Within r2SCAN, Ge5Si4C (Imm2, orthorhombic) (at p = 10 GPa) is found to have a distance from Ge to its farthest first-shell neighbor of 2.337 Å and a volumetric strain of -8.418 %.